- InGa3Sb4 (Pm, no. 6): LDA calculated highest occupied to lowest unoccupied eigenvalue gap 0.000 eV
- 4H-SiC (P63mc), As substituting for C (site 2 of 2), 25% As: LDA calculated highest occupied to lowest unoccupied eigenvalue gap 0.000 eV
- La3SbO3 (P-1, no. 2), Si(Sb) defect, substitution level 1/4: HSE06 calculated highest occupied to lowest unoccupied eigenvalue gap 0.000 eV
- cubic scandium oxide, Ca(Sc) defect (site 1 of 2), substitution level 1/16: HSE06 calculated highest occupied to lowest unoccupied eigenvalue gap 0.000 eV